Computed values

| crystal | space group | system | theory | remark | result |
|---|---|---|---|---|---|
| Sr3GeO | #74 | As on the Ge site, on 1 of 8 sublattice sites | PBEsol | - | ΔE_sub -0.72 eV |
| In5P2Sb3 | Immm | (010) surface, 8.7 Å film | HSE06 | - | work function φ 4.65 eV |
| BiAgBaS3 | #11 | (001) slab, 8.8 Å thick film | PET-OMAD-S+D3(BJ) (machine-learned potential) | - | surface energy σ 0.65 J m⁻² |
| Heusler ScCu2Ga | Fm-3m | (110) surface, 6.5 Å film | r2SCAN | - | work function φ 4.07 eV |
| YbNiSb | F-43m | Cu substituting for Ni, 1 in 8 | optB88-vdW | 4f moments left out | electronic DOS in a window of about ±0.4 eV centered on the Fermi energy 0.875 states/eV per atom; total spin moment m_s of the cell 0.000 μ_B; maximum local spin moment 0.001 μ_B |
| Ru5Cr8 | - | (10-11) slab, approximately 8 Å thick, with Mo on the outermost Cr sites | HSE06 | - | computed band-gap energy 0.00 eV |
| Y3PdAl3Si2 | P-62m | (10-10) surface, 5.9 Å film | HSEsol | - | work function φ 3.26 eV |
| Al2AuTi3 | #123 | - | PBEsol | - | B_0 132 GPa |
| SnPb2Mg2S5 | #160 | - | HSE06 | - | cell volume per atom 22.5 Å3/atom |
| YNi2Zn4 | - | (100) film, about 10 Å thick (on the ordered crystal's own axes) | r2SCAN | - | computed band-gap energy 0.00 eV |
| PbO2 | #62 | (001) slab, 5.6 Å thick film | LDA | - | EA 7.40 eV |
| LuLaO3 | #156 | (11-20) slab, 3.7 Å thick film | SCAN | - | EA 1.39 eV |
| Pd2CaPAs | #107 | (100) slab, 8.4 Å thick film | rMS-RPBEl | - | electronic DOS in a window of about ±0.2 eV centered on the Fermi energy 0.375 states/eV per atom |
| Ga5Cu6Hf3 | #12 | neutral Hf vacancy defect (12-fold site), 28-site supercell | r2SCAN+SOC | - | electronic DOS in a window of about ±0.4 eV centered on the Fermi energy 0.413 states/eV per atom |
| SrKBr3 | #148 | - | r2SCANh | - | computed max. energy gap near E_F 5.899 eV; computed E_LUMO − E_HOMO 5.899 eV |
| Ni4ZnO5 | - | (001) film, about 7 Å thick ({110} on the underlying cubic axes) | HSE06 | not the ground state; doubtful | computed band-gap energy 0.80 eV |
| B2 CuPd | - | Hf on the Pd site, on 1 of 16 sublattice sites | r2SCAN+D3(BJ)+SOC | doubtful: the average over energy may be far from the value at the Fermi level itself, and can even change the other way | electronic DOS in a window of about ±0.4 eV centered on the Fermi energy 0.387 states/eV per atom |
| In2S3 | #167 | (11-20) slab, 6.6 Å thick film | PBEsol+D3(BJ) | - | EA 5.24 eV |
| AuCu5 | P-62m | (10-10) surface, 3.9 Å film | r2SCAN | doubtful | electronic DOS in a window of about ±0.2 eV centered on the Fermi energy 0.327 states/eV per atom |
| MnZrS3 | P21/m | (100) surface, 13.9 Å film | HSE03 | - | computed band-gap energy 0.00 eV |
| CuPt3Y2 | #194 | - | HSE06 | - | electronic DOS in a window of about ±0.4 eV centered on the Fermi energy 0.325 states/eV per atom |
| NbZr3N4 | #166 | Mo on the Nb site, on 1 of 4 sublattice sites | PET-MAD-S 1.6 (machine-learned potential) | - | ΔE_sub 1.92 eV |
| Cd4Se3Te | #8 | - | PBEsol | - | harmonic mean of the directional hole effective masses 0.137 m0 |
| GaAl5V4 | #2 | - | PET-MAD-S 1.6 (machine-learned potential) | - | E_f -0.26 eV per atom |